{"formula": "HfZr4S3Se7", "sg": "#156", "case": "+1% uniaxial strain along [11-20]", "xc": "rVV10", "volume [Å^3/atom]": 25.2}